| crystal | case | theory | remark | mean cation–O bond length for 2-coordinate O on the negatively polarized surface [Å] | average partial charge (Bader) of O with cation coordination number 2 at the negative polar surface [e] | mean cation–O bond length for 3-coordinate O on the negatively polarized surface [Å] | average partial charge (Bader) of O with cation coordination number 3 at the negative polar surface [e] | mean cation–O bond length for 4-coordinate O on the negatively polarized surface [Å] | average partial charge (Bader) of O with cation coordination number 4 at the negative polar surface [e] |
|---|---|---|---|---|---|---|---|---|---|
| a free-standing (001) film of 7 cation layers cut from polar orthorhombic (Pca21) ZrO2 | polar axis c, bare, faces named by its polarization as cut | r2SCAN+rVV10 | not checked against measurements; the film left that phase as it relaxed, and what it became depends on the search | 2.04 | -1.28 | 2.07 | -1.29 | 2.25 | -1.37 |